formula, system, theory, remark, result
bare Pt(111), "C atom (bonded to 2 O and C) of intact adsorbed acetic acid, coverage 0.94 per nm²", r2SCAN+rVV10, -, minimum bond distance r_min(C–O) 1.24 Å; d_max(C–O) 1.30 Å; C–C bond length 1.49 Å; vertical distance above the highest heavy atom of the adsorbate-free surface 3.1 Å
"NH/TiN(111) (1 ML, bulk-continuation N sites)", "C atom (in CO2; bonded to 2 O, and to N of the surface) of reacted CO2 (turned into CHNO2 (with NH from the slab, on Ti)), coverage 1.08 × 10¹⁴ cm⁻²", r2SCAN+rVV10, an idealized termination; other products may be lower, minimum bond distance r_min(C–O) 1.23 Å; d_max(C–O) 1.48 Å; C–N bond length to the surface 1.30 Å; vertical distance above the highest heavy atom of the adsorbate-free surface 1.5 Å
α-cristobalite SiO2(101) with OSiMe3 and OH coverages of 2.4 and 2.4 nm⁻², "C atom (in a molecule with no bond to the surface; bonded to 2 O and C) of intact adsorbed EtCOOH, coverage 0.61 × 10¹⁴ cm⁻²", r2SCAN+rVV10, "one of several forms of this termination; at best metastable, as a reacted form is lower", minimum bond distance r_min(C–O) 1.22 Å; d_max(C–O) 1.33 Å; C–C bond length 1.50 Å; vertical distance above the highest heavy atom of the adsorbate-free surface -0.8 Å